| formula | symmetry | system | method | remark | total energy relative to the ferromagnetically initialised calculation [meV per Ni atom] |
|---|---|---|---|---|---|
| monoclinic NiC₂N₂SeS | Cm | spins up-up-down | PBEsol+SOC | doubtful | 9.411 |